With LDA, we obtain for Pca2₁ HfO2 with Al on 6.25% and W on 3.12% of the cation sites (fully relaxed (zero stress), one Hf29Al2WO64 SQS realization, single ferroelectric domain, Voigt axes 1 ∥ long lattice vector and 3 ∥ P counted from fluorite) (remark: not checked against measurements) a d33,f (clamped film, along c) of -4.16 pm/V.
With HSE06 on r²SCAN geometries, we obtain for an O atom (bonded to 3 In and 1 Zn; 3.45 Å from the defect) at an O vacancy (charge +2; the missing O was bonded to 3 In; nearest metals In at 2.4 Å, In at 2.5 Å, In at 3.0 Å, Zn at 3.1 Å and In at 3.2 Å) in amorphous In-Ga-Zn oxide (In:Ga:Zn = 3:1:1) (remark: such values missed their lab check; a learned potential made the glass) a ¹⁷O C_Q of -2.13 MHz.
Calculations on Be on Ga's site next to interstitial F in wurtzite GaN in P63mc (charge -1, spin 1/2, about Cs symmetry, nucleus: N with 4 Ga at 1.92 to 1.97 Å, 2.75 Å from the atom with the most spin, mean of 2 alike) with DD-PBE0 on HSE06 geometries yield a ¹⁴N isotropic hyperfine coupling constant of 2.75 MHz, a dipolar hyperfine coupling T of ¹⁴N (A∥ = A_iso + 2T) of 1.21 MHz, a ¹⁴N quadrupole coupling constant e²qQ/h of -0.67 MHz and a net unpaired spin inside the atomic Voronoi polyhedron of 0.017 electrons.
Calculations on the etch step (*Si)2(*SiBr)SiBr + Cl(g) → (*Si)2SiBrCl + *SiBr• (Cl• breaking the Si-Si dimer bond) on Si(100)-(2×1) passivated with one Br per dimer atom (two per dimer) (1.18 nm^2 surface supercell) with HSE06-D3(BJ)//r²SCAN+rVV10 with a ωB97M-V cluster correction (remark: r2SCAN+rVV10 missed its lab check on barriers; a barrierless path may exist; semilocal DFT tends to lower or remove radicals' barriers) yield an activation energy from the adsorbed state of 0.48 eV and a backward reaction barrier of 1.29 eV.
With PBEsol ΔSCF on r²SCAN+rVV10 geometries, we obtain for a surface Pt atom (bonded to 9 Pt, and to Si of the adsorbate; 0.2 Å above the adsorbate-free surface's top heavy atom) beside reacted SiMe3(NHSiMe3) (split into C5H16NSi2 (on Pt) and CH3 (on Pt)) on Pt(111) (clean surface) (0.94 nm⁻² coverage) (remark: its lab check passed, but had no case like this; other products may be lower) a binding energy of the Pt 4f7/2 photoemission line (zero at the Fermi level, calibrated using one measured line) of 71.37 eV and a ΔBE(Pt 4f7/2) vs. the substrate peak of 0.31 eV.
With RPBE//rev-vdW-DF2, we obtain for the step from cyclo[CCCH2CH2CCHCH2CH2]* and O* (initial state) to cyclo[CCCH2CH2CCCH2CH2]* and OH* (final state) on the Ir(100) facet (remark: not checked against measurements) a reaction energy for separately adsorbed reactants and products of -0.52 eV.
With PBEsol, we obtain for Pd at the coincidence interface of Mo(110) with TiN(001) (one solute atom per 0.84 nm², matched at 12:10 surface cells, rotated by 26.2°, TiN strained by -1.9% and -4.1%) (remark: the same calculation in r2SCAN missed its lab check; an idealized interface, with no sites tried inside the TiN; the fracture surfaces are metastable) a Rice-Wang change in work of separation per solute atom, solute on the Mo fracture surface (negative if embrittling) of -0.62 eV.
With rev-vdW-DF2, we obtain for the band of the Si-O stretch of OH bonded to Si (mixed with the bend of OH bonded to Si; motion of the slab's own bonds; the lower in wavenumber of 2 such; 2 modes per cell) at the reacting site after the step Hf-O-H* + HfCl4 → Hf-O-HfCl3* + HCl (earlier: HfCl4 binds at O-H and loses Cl as HCl, then H2O replaces the grafted group's Cl with OH, releasing HCl (three times)) on hydroxylated α-cristobalite SiO2(101) (single silanols, 4.9 OH/nm²) (supercell cross-section 1.6 nm²) (remark: the product may have lower forms) a bond length averaged over the stretching bonds of 1.640 Å.
With B3LYP-D4/C-PCM, we obtain for the second transition state in the aqueous cleavage of the Si-O bond of SiF3-OSi(OH)3 (a cluster model of SiO2) by water (helped by acetic acid) (3 further explicit waters, etchant at 1 mol/L, associative path; at this point: Si-O forms) an interatomic distance r(Si-O) for the bond to the departing group of 1.677 Å, a modulus of the imaginary frequency ωi of 76 cm-1, a bond-forming Si–O distance of 2.686 Å and an attack angle relative to the bond to the leaving group of 79 degrees.
With HSE06 on r²SCAN geometries, we obtain for an H atom (neighbours Ga at 1.69 Å (which has 3 O), Zn at 1.83 Å (4 O); nearest O at 2.60 and 2.81 Å) at an O vacancy holding one H (charge 0; as H on metal; the missing O was bonded to 1 Ga and 2 Zn; nearest metals Ga at 1.7 Å, Zn at 2.0 Å, Zn at 2.1 Å, Ga at 2.9 Å and Zn at 3.3 Å) in amorphous oxide of Ga and Zn in the atomic ratio 1:1 (remark: not checked against measurements; a learned potential made the glass; it may ionize in a larger cell; this form is never the stable one in HSE06) an isotropic hyperfine coupling a_iso(¹H) of 102 MHz, a principal ¹H hyperfine coupling constant of least magnitude of 99.0 MHz, a ¹H A-tensor principal value (middle by absolute value) of 100 MHz and a principal value of A(¹H) with the largest magnitude of 108 MHz.
With LDA, we obtain for ZrO2 (polar orthorhombic Pca2₁) doped with Be on 3.12% of the cation sublattice and charge-balanced by vacancies on 1.56% of O sites ((111) film, +2% biaxial strain, Zr31BeO63 SQS cell, homogeneous polarization switching with polar and spacer layers interchanged) (remark: not checked against measurements) an energy of the polarization-reversed state with respect to the starting state, for a fixed dopant arrangement of -2.2 meV per formula unit and a Psp (half the switching charge along c) of 42.7 μC/cm².
Calculations on the gas-phase dissociative ionization e⁻ + Pt(CO)2(NCMe) → Pt(CO)(NCMe) + CO⁺ + 2 e⁻ (NCMe: acetonitrile) with B2GP-PLYP-D3(BJ)//ωB97X-D3(BJ) (remark: not checked against measurements) yield a 0 K thermochemical threshold energy of 14.71 eV.
Calculations on an O atom (bonded to 2 In and 2 Ga; to 2 In and 1 Ga without the defect; 2.70 Å from the defect) at interstitial H (charge -1; as a hydroxyl; nearest metals Ga at 2.4 Å, Ga at 2.6 Å, In at 2.7 Å, Ga at 2.9 Å and In at 2.9 Å) in amorphous oxide of In and Ga in the atomic ratio 1:2 with LAK on r²SCAN geometries (remark: such values missed their lab check; a learned potential made the glass; metals trap two of the electrons, and in HSE06 such forms are almost never as stable as charge +1; includes a lasting rearrangement of the glass) yield a ¹⁷O C_Q of -4.19 MHz.
Calculations on B on Mg's site next to Na on Mg's site in MgO in Fm-3m (charge +1, spin 1/2, about C1 symmetry, nucleus: O with 5 Mg at 2.02 to 2.06 Å, 3.14 Å from the atom with the most spin) with r²SCAN on HSE06 geometries (remark: in a test radical the isotropic part was over 25% off the all-electron value) yield an isotropic hyperfine interaction with the oxygen-17 nucleus of -5.60 MHz and a ¹⁷O anisotropic hfi parameter (A∥ − a)/2 of -7.14 MHz.
Calculations on the Se_{S}-N_{S} complex in 2H-MoS2 (2H polytype, at the measured lattice, charge 0, C1 symmetry, local vibrational mode: the 2nd highest of 4) with r2SCAN yield a harmonic wavenumber shift Δν for ¹⁵N-for-¹⁴N substitution at the defect's nitrogen atom of -17.6 cm-1.
With ωB97M-V//ωB97X-D3(BJ), we obtain for the gas-phase abstraction ReCl5 + CH3 → ReCl4 + CH3Cl an Eckart tunneling correction factor for the highest transition state at 100 °C of 1.1, an Eckart tunneling correction factor for the highest transition state at 200 °C of 1, an Eckart tunneling correction factor for the highest transition state at 300 °C of 1 and an Eckart tunneling correction factor for the highest transition state at 400 °C of 1.
With B3LYP-D4/C-PCM, we obtain for TS1 for Ga-O bond breaking between GaF2(H2O) and OGa(OH)2(H2O) in a Ga2O3 cluster model, by aqueous H2O2 with its O-O bond kept (3 further explicit waters, etchant at 1 mol/L, a path on which the metal first binds the new group; at this point: Ga-O forms and H transfer) an interatomic distance r(Ga-O) for the bond to the departing group of 2.029 Å, a modulus of the imaginary frequency ωi of 586 cm-1, a bond-forming Ga–O distance of 2.162 Å and an attack angle relative to the bond to the leaving group of 87 degrees.
With r²SCAN on HSE06 geometries, we obtain for P_{Si} in ZrSiO4 in I41/amd, tetragonal (charge 0, spin 1/2, about Cs symmetry, nucleus: O with 1 Si at 1.61 Å and 2 Zr at 2.19 Å, 2.19 Å from the atom with the most spin) (remark: this charge is never the stable one) a net unpaired spin inside the atomic Voronoi polyhedron of 0.030 electrons.
With LAK on r²SCAN geometries, we obtain for an In atom (bonded to 5 O; to 6 O without the defect; 2.21 Å from the defect) at an O vacancy (charge +2; the missing O was bonded to 1 In and 2 Ga; nearest metals In at 2.2 Å, Ga at 2.4 Å, Ga at 3.2 Å, In at 3.7 Å and Ga at 3.8 Å) in non-crystalline In–Ga–Zn oxide with [In]:[Ga]:[Zn] = 3:2:1 (remark: such values missed their lab check, which had only other elements; a learned potential made the glass) a nuclear quadrupole interaction constant C_Q(¹¹⁵In) of 325 MHz.
With r²SCAN-D4//ωB97X-D3(BJ), we obtain for the reactant complex of the gas-phase protolysis MoH2Cp2 + H2O2 → MoH(OOH)Cp2 + H2 (singlet spin state) (remark: not checked against measurements) an enthalpy relative to the separated reactants at 298 K of -34.6 kJ mol⁻¹.
Calculations on vanadium on the Ta site in orthorhombic Ta3N5 (Wyckoff position 8f, coordinated by 6 N at 2.09 Å on average) with r²SCAN with HSE06 band edges (remark: such peaks were too low in GaN; this method missed its lab check on levels) yield a peak emission energy Eem for electron capture at charge +4 (if radiative) of 0.75 eV.
Calculations on an ordered monolayer of the aminosilane C15H35NSi (O-H* + R-SiMe2(NMe2) → O-SiMe2R* + HNMe2, R = undecyl) on 4H-SiC(0001), with one OH on each top Si atom (molecular coverage 3.05 nm⁻², 1 per periodic cell) with r²SCAN+rVV10 on rev-vdW-DF2 geometries (remark: this kind of calculation missed its lab check; on the hexagonally stacked one of this polytype's two terraces; such changes were mostly too negative; the uncoated slab has two close forms, which differ in work function; the reference surface relaxed to a lower form) yield a coating-induced vacuum level shift without band bending of -0.54 eV.
Calculations on Ba_{In} in ZnInGaO4 in R3m, rhombohedral (ordered cell, q = -1, no phonon-electron scattering, isotropic average) with r²SCAN + T-matrix and Boltzmann transport (remark: this method missed its lab check on dopants that give free carriers; the defect's scattering is probably a little low; the real, disordered material conducts heat much less well) yield a lattice thermal conductivity at 300 K for a defect concentration of 1 × 10¹⁷ cm⁻³ of 24.0 W/(m K), a phononic thermal conductivity at 300 K with 1 × 10¹⁸ defects per cubic centimeter of 23.9 W/(m K), a phononic thermal conductivity at 300 K with 1 × 10¹⁹ defects per cubic centimetre of 23.2 W/(m K), a lattice thermal conductivity at 300 K for a defect concentration of 1 × 10²⁰ cm⁻³ of 19.6 W/(m K) and a kL (300 K, defect conc. 1e21 cm⁻³) of 11.3 W/(m K).
With harmonic transition-state theory on rev-vdW-DF2, we obtain for the reaction AlH3(N(CH3)3)* → AlH3* + N(CH3)3* on Al/Co-terminated CoAl(110) precovered with 17.6 Co per nm² (0.91 nm² cell) (remark: this method missed its lab check on clean surfaces' barriers; an adsorbed state may be short-lived; it may split as it lands; the barrier may be far too high, as the path may not begin at the reactant's lowest pose; the path may rise further; only an estimate, as no saddle converged; may be too fast, as any rise to the separated fragments isn't counted; further bonds break past the saddle) a base-10 logarithm of the forward reaction rate constant in s⁻¹ at 200 °C of -21.9, a base-10 logarithm of the forward reaction rate constant in s⁻¹ at 300 °C of -15.9 and a base-10 logarithm of the forward reaction rate constant in s⁻¹ at 400 °C of -11.7.
With RPBE//rev-vdW-DF2, we obtain for the reaction Hf(N(CH3)2)4(g) + 1/2 Si2H6(g) → HfSi(s) + 4 CH3NCH2(g) + 7/2 H2(g) (remark: this method missed its lab check, putting depositions too far uphill) a reaction energy without zero-point or thermal corrections of 4.12 eV, a ΔG at 200 °C with each gas at 1 bar of -0.36 eV, a ΔG at 300 °C with each gas at 1 bar of -1.15 eV and a ΔG at 400 °C with each gas at 1 bar of -1.94 eV.
With LAK on r²SCAN geometries, we obtain for an O atom (bonded to 1 In and 2 Ga; 3.75 Å from the defect) at an O vacancy holding one H (charge +1; as H on metal; the missing O was bonded to 1 In and 2 Ga; nearest metals Ga at 1.9 Å, Ga at 2.1 Å, In at 2.2 Å, Ga at 3.6 Å and Ga at 3.6 Å) in amorphous oxide of In and Ga in the atomic ratio 1:5 (remark: such values missed their lab check; a learned potential made the glass) a ¹⁷O C_Q of 3.56 MHz.
Calculations on Y_{C} in diamond (C) (net spin moment: 0 μB for charge +1, 1 μB for charge 0) with HSE06 (remark: the spin is unsure; may be a broken-symmetry spin state; such energies were too low in their lab check) yield an Eem for electron capture at q = +1 (vertical, if radiative) of 4.04 eV, an E_opt (vertical), electron photoionization to the conduction band from charge 0 of 4.22 eV, a vertical transition energy for radiative hole capture, initial charge state 0 of 1.08 eV and a vertical excitation energy from the VBM to the defect level, initial charge state +1 of 1.25 eV.
Calculations on the Y_{Hf}-Sn_{Hf} complex in monoclinic HfO2 in P21/c, monoclinic (charge +1, spin 1, about C1 symmetry, nucleus: O with 3 Hf at 2.05 to 2.21 Å, 2.59 Å from the atom with the most spin) with HSE06 yield a smallest-magnitude principal value of the ¹⁷O hyperfine tensor of -0.23 MHz, an oxygen-17 hyperfine interaction tensor eigenvalue with the middle absolute value of -0.53 MHz, a principal component of A(¹⁷O) with the largest absolute value of -25.7 MHz and an A_iso^core(¹⁷O) of 7.16 MHz.
With rev-vdW-DF2//r²SCAN+rVV10, we obtain for initially bare rutile GeO2(110), after replacing 3.7 O per nm² by S (1.07 nm^2 surface supercell) (remark: a rebuilt layer, which a real surface needn't reach; sensitive to the slab's thickness) a modification-induced vacuum level shift, measured against the potential deep inside the slab of -0.22 eV.
Calculations on the reaction Se-Se + H2O → Se-OH + H-Se of one molecule with one Se-Se bond in As2Se3 glass (at a representative 2.37 Å bond whose attacked Se binds 1 Se and 1 As and whose leaving Se binds 1 Se and 1 As at 101° to the bond) with rev-vdW-DF2 on r²SCAN+rVV10 geometries (remark: not checked against measurements; a learned potential made the glass) yield a ΔE(free molecule + empty glass → pre-reaction complex) of -0.29 eV.
With r²SCAN+rVV10, we obtain for a single V adatom on monolayer MoSe2 a nearest-neighbor Se distance at the lowest-energy site of 2.41 Å, a height above the topmost atom of the clean surface at the most stable adsorption site of 1.38 Å, a Bader charge at the preferred adsorption site of 0.92 e and a size of the adatom's Hirshfeld spin moment at its lowest-energy binding site of 3.25 μ_B.
With r²SCAN+rVV10, we obtain for germanium (100)-(2×1) with a single hydrogen on each dimer atom, after 3.1 H per nm² are replaced by fluorine (1.28 nm^2 surface supercell) a mean net atomic charge (Bader) of added F with 1 Ge neighbours of -0.71 e and a mean F-Ge bond length for added F bonded to 1 Ge of 1.752 Å.